magnesium tin sulfide (Mg4SnS6) (Cc) by HSE06 hybrid DFT -> calculated energy band gap 3.4 eV
ZnSiP (C2/m) by r2SCAN meta-GGA -> calculated energy band gap 0.0 eV
Y2H2TeSe (P-3m1) by r2SCAN meta-GGA -> calculated energy band gap 2.1 eV
Na2Li2CoTeO6 (C2) by HSE06 hybrid DFT -> calculated energy band gap 3.6 eV
La2CuNpS5 (Cmc21) by HSE06 hybrid DFT -> calculated energy band gap 0.0 eV
intermetallic Zr6MoBi2 (P-62m) by r2SCAN meta-GGA -> calculated energy band gap 0.0 eV
rubidium lithium copper fluoride (Rb3LiCu2F9) (P-3m1) by HSE06 hybrid DFT -> calculated energy band gap 1.0 eV
Sc3Ni8Ga (R3m) by r2SCAN meta-GGA -> calculated energy band gap 0.0 eV
Ra2MgWO6 (Fm-3m) by r2SCAN meta-GGA -> calculated energy band gap 3.4 eV
calcium palladium copper arsenide (CaPd2CuAs) (P4/nmm) by HSE06 hybrid DFT -> calculated energy band gap 0.0 eV
intermetallic Ca2Pd6Sn (P-3m1) by HSE06 hybrid DFT -> calculated energy band gap 0.0 eV
NiIr2Pt (I-4m2) by HSE06 hybrid DFT -> calculated energy band gap 0.0 eV